PBEsol run on NbTaO₅ in Pm, No. 6 finished: shortest O nearest-neighbour distance = 1.868 Å, d_max from O to its first coordination shell = 2.161 Å
PBE run on Zn₃MgSe₄ in Pm3̄m, No. 221 finished: mean atomic volume = 20.1 Å³ per atom